First-principles data

Task: estimate the r²SCAN result for MgAl2Se4 (R-3m).
Answer: magnetic moment per atom 0.00 Bohr magnetons per atom